Calculations on the reaction O-AlEt(OH)* + H2O → O-Al(OH)2* + C2H6 (co-reactant's ligand exchange; following O-H* + AlEt3 → O-AlEt2* + C2H6 and then O-AlEt2* + H2O → O-AlEt(OH)* + C2H6; the grafted Al is bonded to one O and one OH of the surface) on α-cristobalite SiO2(101) surface with 4.9 single silanol groups/nm² (1.63 nm² supercell) with RPBE//r²SCAN+rVV10 (remark: r2SCAN+rVV10 missed its lab check on barriers) yield a reaction barrier with respect to the adsorbed initial state of 1.46 eV, a TS energy relative to isolated reactants of 0.65 eV and a transition-state energy relative to the adsorbed products of 2.06 eV.

Calculations on the etch step (*Ge)2(*GeBr)GeBr + Br(g) → Ge-Br-Ge, with the radical bridging the two atoms whose bond has parted (Br• breaking the Ge-Ge dimer bond) on mono-Br-terminated Ge(100)-(2×1) (one Br bonded to each dimer atom) (1.28 nm² surface cell) with HSE06-D3(BJ)//r²SCAN+rVV10 (remark: this method missed its lab check on barriers; a barrierless path may exist; semilocal DFT tends to lower or remove radicals' barriers; the saddle may be that of another motion) yield a reaction barrier with respect to the path's starting point of 0.21 eV, a reverse activation barrier, Ea,rev of 0.73 eV and a highest overall barrier between any state and a later state on the energy profile of 0.21 eV.

Calculations on the etch step Cl(g) → Cl (on its neighbour Si), with none of the surface's bonds parted (the first reaction of Cl• near the Ge-Si back bond of (*Si)2(*SiCl)GeCl) on Cl-terminated Si0.5Ge0.5(100)-(2×1) surface with one Cl per dimer atom (near the site: one Si atom starts bonded to Si at 2.35, Ge at 2.38, Ge at 2.40, Ge at 2.40 Å, 1.22 nm² cell) with r²SCAN+rVV10 (remark: this method missed its lab check on barriers; another bond may react more easily; its electronic state is in doubt; one random arrangement of the alloy; semilocal DFT tends to lower or remove radicals' barriers; the etchant has already bound at the start; the saddle may be that of another motion) yield a reaction barrier with respect to the path's starting point of 0.00 eV.

With rev-vdW-DF2//r²SCAN+rVV10, we obtain for the etch step (*Si)SiBr3 + Br(g) → *Si• + SiBr4(g) (Br• breaking the last Si-Si back bond; once the site has reacted with 2 HBr) on (111) surface of silicon with one H atop every top-layer Si atom (1.15 nm² surface cell) (remark: r2SCAN+rVV10 missed its lab check on barriers; semilocal DFT tends to lower or remove radicals' barriers; the path was followed in a higher electronic state) an energy barrier from the adsorbed state of 0.47 eV.

With HSE06-D3(BJ)//r²SCAN+rVV10, we obtain for the reaction O-H* + WF6 → O-WF5* + HF (first ligand exchange) on hydroxylated (111) surface of bixbyite-type In2O3, bearing 3.4 bridging OH groups per square nanometre (1.78 nm² surface cell) (remark: r2SCAN+rVV10 missed its lab check on barriers; other bonds change too) an energy barrier measured from the adsorbed state of 0.75 eV, an ETS relative to separated reactants of -1.45 eV, a barrier for the back reaction of the adsorbed products of 0.80 eV and an effective energy barrier including the desorption step (largest climb from any state to any later state) of 0.95 eV.